{"formula": "added chlorine atom in amorphous MoN", "case": "ensemble average over cells, strongest binding site half occupied when equilibrated with ideal Cl2 gas", "xc": "PBEsol on rescaled r2SCAN geometries", "remark": "not checked against measurements; a site's energy may be too low, if the glass itself settled; a most stable site has a host atom moved to another place, and a lower one may have been missed; the glass itself settled at a site, which makes this unsure; a learned potential made the glass", "log10 of the gas pressure in bar (25 °C)": -24.7, "log10 of the gas pressure in bar (100 °C)": -17.9, "log10 of the gas pressure in bar (400 °C)": -5.9}
{"formula": "added fluorine atom in amorphous WN", "case": "ensemble average over cells, strongest binding site half occupied when equilibrated with ideal F2 gas", "xc": "r2SCAN", "remark": "not checked against measurements; a cell of the glass isn't fully settled; a learned potential made the glass", "log10 of the gas pressure in bar (25 °C)": -85.4, "log10 of the gas pressure in bar (100 °C)": -66.5, "log10 of the gas pressure in bar (400 °C)": -32.9}